Calculated properties

At the r2SCAN with a full core hole level, an O atom (of a hydroxyl; neighbours Ga at 1.90 Å (which has 4 O), Ga at 1.90 Å (4 O); H at 0.969 Å; 0.97 Å from the defect) at interstitial H (charge +1; as a hydroxyl; nearest metals Ga at 2.5 Å, Ga at 2.5 Å, Ga at 2.8 Å, Zn at 3.1 Å and Zn at 3.3 Å) in amorphous Ga-Zn mixed oxide with a molar Ga-to-Zn ratio of 5:1 (broadening = 1 eV, energy calibrated to expt. ZnO peak) (remark: not checked against measurements; a learned potential made the glass) shows an O K-edge σ_abs at peak 1 of 2 of 1.88 Mb and an O K-edge absorption cross section at the 2nd of 2 peaks of 1.08 Mb.